Computed values

[transition-state theory on r²SCAN+rVV10] clean (100)-oriented TiN surface, reaction [C5H7O2]* + RuCpEt(CO)2 → [C5H7O2]Ru(C5H5)Et(CO)* + CO (RuCpEt(CO)2 = dicarbonyl(cyclopentadienyl)(ethyl)ruthenium) at a full inhibitor layer of acetylacetone (enol) (bound by Hacac → C5H7O2* + ½ H2; 3.4 per nm²), less one molecule per cell,, 1.78 nm² cell, gas at 10 Pa (remark: not checked against measurements; from a constrained structure, not a true saddle; its electronic state is in doubt; other bonds change too; with estimated vibrations): lg(A/s⁻¹) for the forward reaction of the adsorbed reactant, T = 250 °C = 12.0, log10[k(250 °C)/s⁻¹] for the adsorbed precursor state reacting = -18.9
[rev-vdW-DF2//r²SCAN+rVV10] methylated amorphous SiO2 with 2.8 Si-CH3/nm² and 1.4 OH/nm² (model of SiOCH), reaction O-[C3H9Si]* + AlH3(NMe3) → O-AlH2(NMe3)* + [C3H9Si]H (AlH3(NMe3) = trihydrido(trimethylamine)aluminium) at a full inhibitor layer of (dimethylamino)trimethylsilane (bound by SiMe3(NMe2) + H* → SiC3H9* + C2H7N; 0.7 per nm²), 1.45 nm² cell (remark: not checked against measurements; one patch of a glass that a learned potential made; the slab may have a lower form): reaction energy from the separated reactants to the adsorbed products = -0.88 eV, reaction energy including product desorption, relative to the separated reactants = -0.61 eV
[transition-state theory on r²SCAN+rVV10] W (110), bare, reaction Ta(NMe2)5 → Ta(NMe2)4* + NMe2* (Ta(NMe2)5 = pentakis(dimethylamido)tantalum) at a full inhibitor layer of butanethiol (bound by BuSH → C4H9S* + ½ H2; 6.1 per nm²), 1.48 nm² cell, gas at 10 Pa (remark: not checked against measurements; a surface atom is drawn up, over an unknown barrier; from a constrained structure, not a true saddle; its electronic state is in doubt; the final products' energy is unknown; with estimated vibrations): log10 of the net turnover frequency in s⁻¹ at 150 °C, neglecting competing reactions = -127.4, log10 of the net turnover frequency in s⁻¹ at 250 °C, neglecting competing reactions = -104.3, log10 of the net turnover frequency in s⁻¹ at 350 °C, neglecting competing reactions = -88.5
[HSE06-D3(BJ)//r²SCAN+rVV10] hydroxylated m-HfO2(-111) (2.3 terminal OH/nm², 2.3 bridging OH/nm²), reaction O-H* + Ru(EtCp)2 → O-Ru(EtCp)* + EtCpH (Ru(EtCp)2 = bis(ethylcyclopentadienyl)ruthenium) at a full inhibitor layer of aniline (bound by aniline + OH* → C6H6N* + H2O; 4.6 per nm²), less one molecule per cell,, 1.31 nm² cell (remark: not checked against measurements; from a constrained structure, not a true saddle): apparent barrier (transition state vs. separated reactants) = 5.73 eV, activation barrier from the adsorbed state = 6.57 eV, change in transition-state energy on inhibition, inhibited minus uninhibited, most favourable site on each surface = 4.76 eV